Calculated properties

Task: estimate the DFT-PBEsol result for Ba2EuSi6 in P-3m1, trigonal.
Answer: maximum site-projected spin moment 6.469 μB